DFT results

## ZrN (space group Fm-3m), Cl trapped at a vacancy of N, Cl next to 6 Zr and 12 N
DFT-r2SCAN results
remark: not checked against measurements; the small cell strains the interstitial, raising its energy
binding energy of interstitial chlorine to the vacancy excluding ZPE (positive for attraction): 5.52 eV
binding energy Eb between the vacancy and the Cl interstitial (zero-point vibrations included, positive if binding is favourable): 5.52 eV

## α-cristobalite SiO2(101) with an F coverage of 4.9 nm⁻², reaction Si* + F* + SiI4(g) → SiI* + SiFI3(g) at a top Si atom (originally bonded to 3 O and 1 F), 1.63 nm² cell
ωB97M-V//r2SCAN+rVV10 results
remark: not checked against measurements
ΔE_uptake of the ligand: 0.13 eV

## the reaction CNH2* → CNH* + H* on Si/Ti-terminated Ti5Si3(0001)
r2SCAN+rVV10//rev-vdW-DF2 results
remark: not checked against measurements; run without spin, with rev-vdW-DF2's change with spin added; the program warned about an electronic state
ΔE of reaction with adsorbates at infinite separation: -1.47 eV

## non-crystalline InGaZnO4 formed by cooling at 270 kelvin per picosecond, O atom (bonded to 2 Ga and 1 Zn; 2.58 Å from the defect) at an O vacancy (charge +2; the missing O was bonded to 2 In, 1 Ga and 1 Zn; nearest metals In at 2.3 Å, Zn at 2.5 Å, In at 3.0 Å, Ga at 3.3 Å and Ga at 3.4 Å)
DFT-r2SCAN results
remark: such values missed their lab check; a learned potential made the glass; includes a lasting rearrangement of the glass
¹⁷O NMR quadrupolar coupling parameter C_Q: 5.39 MHz
asymmetry parameter η of the electric field gradient tensor: 0.21

## the gas-phase dissociative electron attachment e⁻ + WF5Cl → WF4Cl⁻ + F
CCSD(T)//ωB97X-D3(BJ) results
remark: not checked against measurements; a large triples correction
0 K thermochemical threshold energy: 1.96 eV

## the reaction TaCp(NH)(CO)2* → TaCp(NH)(CO)* + CO* on N-terminated ε-TaN(10-11)
RPBE//rev-vdW-DF2 results
Ea from the adsorbed reactant: 0.36 eV

## bare, unpassivated (0001) surface of the α polymorph of Al2O3, surface Al atom (bonded to 3 O, and to Br of the adsorbate; 0.5 Å above the adsorbate-free surface's top heavy atom) beside reacted SiBr4 (split into Br3Si (on Al and O) and Br (on Al)), coverage 0.73 per nm²
r2SCAN+rVV10 results
remark: other products may be lower
shortest Al-O bond distance: 1.76 Å
maximum Al–O bond length: 1.77 Å
Al–Br bond length to the adsorbate: 2.30 Å

## Al2SiO5 with an amorphous structure, reaction Al-O + H2O → Al-OH + H-O of one molecule with one Al-O bond, at one 1.92 Å bond picked for a low transition state, with the attacked Al bonded to 5 O, and the leaving O to 3 Al at angles of 124° and 127° to the bond
r2SCAN+rVV10 results
remark: this method missed its lab check on reaction energies; a learned potential made the glass; other bonds change too; the search is unsure in glasses with a metal
ΔrG at 25 °C and gas partial pressures of 1 bar each: -0.83 eV
ΔrG at 400 °C and gas partial pressures of 1 bar each: -0.16 eV
ΔrG at 900 °C and gas partial pressures of 1 bar each: 0.70 eV

## Si0.5Ge0.5(100), with OH on each dimer's Si and H on its Ge, on alternate sides of the row, after replacing 3.3 OH per nm² by F, 1.23 nm² cell
r2SCAN+rVV10 results
remark: one random arrangement of the alloy; this method missed its lab check on level shifts
E_VBM − E_vac for the upper half of the slab: -5.71 eV
E_LUMO − E_vac for the upper half of the slab: -4.39 eV

## gas-phase electron-impact dissociative ionization Sc(SiH3)3 + e⁻ → Sc(SiH3)2⁺ (rearranged) + SiH3 + 2e⁻
ωB97M-V//ωB97X-D3(BJ) results
remark: not checked against measurements; unsure, as CCSD(T) disagrees
0 K thermochemical threshold energy: 8.27 eV

## MeNH2 adsorbed on bare NiAl(110), coverage 1.08 per nm², intact
r2SCAN+rVV10 results
closest bonding distance of adsorbate N to surface Al: 2.07 Å
maximum adsorption-induced C–N bond length change: 0.018 Å
maximum adsorption-induced N–H bond length change: 0.008 Å
maximum adsorption-induced C–H bond length change: -0.007 Å

## amorphous mixed oxide of indium, gallium and zinc in the atomic proportions 1:3:2, O atom (bonded to 1 In, 1 Ga and 1 Zn; 2.93 Å from the defect) at an O vacancy holding one H (charge -1; as H on metal; the missing O was bonded to 2 In and 1 Ga; nearest metals In at 1.4 Å, In at 1.8 Å, Ga at 2.3 Å, Zn at 3.4 Å and Zn at 3.4 Å)
LAK on r2SCAN geometries results
remark: such values missed their lab check; a learned potential made the glass; metals trap two of the electrons, and in HSE06 such forms are almost never as stable as charge +1
¹⁷O NMR quadrupolar coupling parameter C_Q: 6.04 MHz

## H interstitial near the interface of pseudomorphic Al0.25Ga0.75N with GaN(0001), 2.7 Å into the GaN from interface 1, the Ga face, (0001), of GaN against Al0.25Ga0.75N, bonded to 1 N at charge +1, bonded to 3 Ga at charge -1, Fermi level at the VBM of GaN, against H2 molecules
HISS results
remark: one site in one model; not checked against measurements
E_form(q = 0): 3.13 eV
E_form(q = -1): 5.55 eV

## amorphous Ta2O5 with 4.7 OH per nm², reaction O-H* + HfCl4 → O-HfCl3* + HCl at a full inhibitor layer of trimethoxy(propyl)silane (bound by Si(nPr)(OMe)3 + H* → SiC5H13O2* + CH4O; 1.6 per nm²), 1.27 nm² cell, gas at 10 Pa
transition-state theory on r2SCAN+rVV10 results
remark: not checked against measurements; one patch of a glass that a learned potential made; the slab has a lower form; with estimated vibrations
log10 of the site-normalized net reaction rate in s⁻¹ at 150 °C, with competing channels neglected: 4.1
log10 of the site-normalized net reaction rate in s⁻¹ at 250 °C, with competing channels neglected: 4.1
log10 of the site-normalized net reaction rate in s⁻¹ at 350 °C, with competing channels neglected: 4.1

## monoclinic HfO2 (space group P21/c), N on O's site, charge +4, at a 3-fold site of O, C1 symmetry, atom: the defect's N, with 2 O and 3 Hf as neighbours
DFT-r2SCAN results
highest local vibrational mode (LVM) frequency with only this atom allowed to move: 907 cm-1
middle principal Einstein frequency of the atom with the rest of the lattice held fixed: 754 cm-1
ν̃_E (softest axis, all other atoms fixed): 314 cm-1

## one Sb atom on free-standing monolayer 1T-PtSe2 with two Se vacancies, one in each face and as close as they can be
r2SCAN+rVV10 results
remark: not checked against measurements; leaving the opening costs more
ΔE‡ for passage through the sheet, relative to the landing site: 1.77 eV

## zincblende boron nitride, C–vacancy complex (C_N–V_N), charge +2
DFT-r2SCAN results
remark: such values missed their lab check, which had only other elements
initial-state B 1s BE shift vs. pristine bulk (one atom, 1.2 Å from defect center): 0.52 eV
initial-state EB(defective) − EB(pristine) for B 1s, averaged over 2 atoms 2.0 Å from the defect center: -0.04 eV
initial-state EB(defective) − EB(pristine) for B 1s, averaged over 2 atoms 2.3 Å from the defect center: 2.01 eV
initial-state B 1s BE shift vs. pristine bulk (one atom, 2.7 Å from defect center): 0.37 eV
initial-state B 1s BE shift vs. pristine bulk (one atom, 3.0 Å from defect center): 2.11 eV

## Al(111) with 8.2 F/nm² on the terrace, etch step *AlF2 + *F → AlF3(g) (the Al is an adatom, and takes F from the terrace), 1.10 nm² cell
r2SCAN+rVV10 results
remark: not checked against measurements; another form of the site takes a further ligand with no barrier; other bonds change too; the saddle may be that of another motion
activation barrier from the start of the path: 0.20 eV
overall activation energy with desorption included, taken as the largest climb from any state to a later one: 2.13 eV

## the gas-phase ion-pair formation e⁻ + Hf(iPr)(OMe)3 → Hf(iPr)(OMe)2⁺ (rearranged) + OCH3⁻ + e⁻
B2GP-PLYP-D3(BJ)//ωB97X-D3(BJ) results
remark: not checked against measurements
0 K thermochemical threshold energy: 9.41 eV

## the aqueous cleavage of the Si-Si bond of SiH(OH)2-SiH3 (a cluster model of silicon) by HF, 3 further explicit waters, etchant at 1 mol/L, associative path
LC-ωPBE-D3(BJ)/SMD//B3LYP-D4 results
remark: this method missed its lab check
reactant-complex free energy at 25 °C, referenced to the free reactants: 21.9 kJ mol⁻¹
activation free energy ΔG‡ from the isolated reactants to TS1 at 25 °C (H transfer with formation of the Si-F bond): 52.8 kJ mol⁻¹
Gibbs energy of the addition intermediate at 25 °C measured from the isolated reactants: 47.5 kJ mol⁻¹
TS2 free energy relative to the sum of the isolated reactants (Si-Si breaking, transfer of 3 H, T = 25 °C): 87.6 kJ mol⁻¹
relative Gibbs energy of the post-reaction complex (25 °C, separated reactants as zero): -104.3 kJ mol⁻¹

## aqueous conversion of [MoO2Cl(OH)(H2O)2] (distorted octahedral, singlet) to [MoO2Cl(OH)] (tetrahedral, singlet), balanced by liquid water
ωB97M-V/SMD//B3LYP-D4 with no outer waters results
remark: not checked against measurements
standard-state Gibbs free energy change (25 °C): 6.2 kJ mol⁻¹

## hydroxylated wurtzite ZnO(0001) (5.6 bridging OH/nm²) following adsorption of 1.8 HCl/nm², removal of one surface atom as ZnCl2(g), 1.08 nm² cell
RPBE//r2SCAN+rVV10 results
remark: not checked against measurements; a rebuilt layer, which a real surface needn't reach; an upper bound; the polar slab has an unscreened field
removal energy at the easiest site found, with any ligands taken from the surface: 3.14 eV

## the gas-phase ion-pair formation e⁻ + SOF4 → SOF3⁺ + F⁻ + e⁻
CCSD(T)//ωB97X-D3(BJ) results
remark: not checked against measurements
0 K thermochemical threshold energy: 8.97 eV

## otherwise clean Si(001)-2×1, reaction SnH2* → Sn* + H2(g) (elimination from an adsorbed fragment; the group's H leaves with one of its own H atoms) bridging neighbouring atoms of two dimers in one row (Si and Si), 2.36 nm² cell
HSE06-D3(BJ)//r2SCAN+rVV10 results
remark: not checked against measurements; a state with two lone dangling bonds may have a lower, spin-polarized form
ΔE_rxn (separated products): 0.39 eV
reaction energy with products still adsorbed: 0.28 eV
desorption energy of the gaseous product: 0.11 eV